{"compound": "Ce-substituted Hf0.5Zr0.5O2 with the tetragonal P42/nmc structure and an Ce cation fraction of 12.5%", "system": "Hf14Zr14Ce4O64 SQS supercell, one configuration, matched to the polar phase's (001) plane at -2% biaxial strain, own lowest-energy orientation", "method": "DFT-LDA", "remark": "not checked against measurements", "one third of the trace of the optical dielectric tensor": 5.76}
{"compound": "gas-phase ion-pair formation e⁻ + tfac → CH3C(O)CHCCF3⁺ (as loosely held pieces) + O⁻ + e⁻", "system": "parent molecule: the neutral radical of the trifluoroacetylacetonato ligand", "method": "B2GP-PLYP-D3(BJ)//ωB97X-D3(BJ)", "remark": "not checked against measurements", "Eth (thermochemical, 0 K) [eV]": 11.33}
{"compound": "N on O's site in amorphous In-Ga-Zn oxide (In:Ga:Zn = 3:2:1)", "system": "charge +1, as N bonded to an O, with O bonded to Zn at 2.00 Å, Ga at 2.01 Å, and N bonded to Ga at 2.01 Å, Zn at 2.03 Å, In at 2.20 Å", "method": "DFT (r2SCAN)", "remark": "a learned potential made the glass", "interatomic distance of the O–N bond [Å]": 1.555, "ω_max of the defect (harmonic, host fixed) [1/cm]": 723, "Bader charge on that O atom [e]": -0.89, "Bader charge on that N atom [e]": -0.91}
{"compound": "adlayer of MoCp on Mo(321)", "system": "slab area 1.11 × 10⁻¹⁴ cm² per cell", "method": "r2SCAN+rVV10//rev-vdW-DF2", "remark": "not checked against measurements", "mean energy of formation per adsorbate from Mo(s), CH4(g) and H2(g) at 0.9 per nm² [eV]": 4.37, "mean energy of formation per adsorbate from Mo(s), CH4(g) and H2(g) at 1.8 per nm² [eV]": 4.14, "mean energy of formation per adsorbate from Mo(s), CH4(g) and H2(g) at 2.7 per nm² [eV]": 4.24, "mean energy of formation per adsorbate from Mo(s), CH4(g) and H2(g) at 3.6 per nm² [eV]": 4.52, "mean energy of formation per adsorbate from Mo(s), CH4(g) and H2(g) at 4.5 per nm² [eV]": 5.13, "mean energy of formation per adsorbate from Mo(s), CH4(g) and H2(g) at 6.3 per nm² [eV]": 6.29}
{"compound": "gaseous Ru(CO)3(NMe3)", "system": "name: tricarbonyl(trimethylamine)ruthenium", "method": "ωB97M-V//ωB97X-D3(BJ)", "Ru 4d weight in the hole orbital created by vertical ionization [%]": 67, "C 2p weight in the hole orbital created by vertical ionization [%]": 12, "O 2p weight in the hole orbital created by vertical ionization [%]": 10, "C 2s weight in the hole orbital created by vertical ionization [%]": 6, "rms radius of the hole orbital for vertical ionization [Å]": 1.6}
{"compound": "gaseous Bi(SiH3)3", "system": "name: tris(silyl)bismuth", "method": "binary-encounter-Bethe (BEB) theory on Hartree-Fock orbitals with an ωB97M-V threshold", "remark": "not checked against measurements", "electron-impact ionization rate constant (Maxwellian EEDF, Te = 2 eV) [m³/s]": 9.7e-16, "electron-impact ionization rate constant (Maxwellian EEDF, Te = 3 eV) [m³/s]": 6.6e-15, "electron-impact ionization rate constant (Maxwellian EEDF, Te = 5 eV) [m³/s]": 3.6e-14, "electron-impact ionization rate constant (Maxwellian EEDF, Te = 10 eV) [m³/s]": 1.6e-13}
{"compound": "the asymmetric 33.6° grain boundary (-2 -13 5)/(-3 -3 2) (Σ33) in fcc Au", "method": "DFT (r2SCAN)", "remark": "not checked against measurements", "grain boundary energy [J/m²]": 0.44}
{"compound": "initially clean Cu(100) after adsorption of 7.9 Cl atoms per nm²", "system": "removal of one surface atom as CuCl(g), periodic surface cell, 1.01 nm² in area", "method": "RPBE//r2SCAN+rVV10", "remark": "not checked against measurements; an upper bound", "energy of removal at the most favourable site found, using surface ligands where any are needed [eV]": 2.12}